{"formula": "In2O3 in the amorphous phase", "case": "In atom (bonded to 5 O; 2.69 Å from the defect) at interstitial H (charge +1; as a hydroxyl; nearest metals In at 2.6 Å, In at 2.7 Å, In at 2.8 Å, In at 2.9 Å and In at 3.1 Å)", "xc": "r2SCAN meta-GGA", "remark": "not checked against measurements; a learned potential made the glass; without the cell's charged background, about 0.2 eV higher per unit of positive charge; with the core hole its sign may differ", "initial-state In 1s core-level shift (CLS) from the mean In binding energy in the defect-free film [eV]": 0.56, "ΔE_B(In 1s, initial state) with respect to the same site in the defect-free cell [eV]": 0.40}
{"formula": "single hydrogen adatom on bare TiN(111) ending in Ti", "xc": "RPBE", "remark": "the same calculation in r2SCAN+rVV10 missed its lab check on barriers; the program warned about an electronic state; the slab's magnetism may be an artefact", "adatom migration barrier for hopping in the most favorable direction [eV]": 0.361}